First-principles data

[DFT-r2SCAN] orthorhombic YFeO3 [Pnma, #62], (001) surface, d_slab = 5.1 Å: work function = 4.35 eV
[DFT-PBEsol] V3Cr2 [I4/mmm, #139], (001) surface, d_slab = 7.3 Å: work function = 4.04 eV
[DFT-r2SCAN] PtPdNi2 [R-3m, #166], (11-20) surface, d_slab = 4.0 Å: work function = 4.60 eV
[SG4] IrRh2In3, (010) film, thickness ≈ 13 Å, indexed as {110} in the underlying cubic cell, Tl substituted for the outermost In: work function = 4.45 eV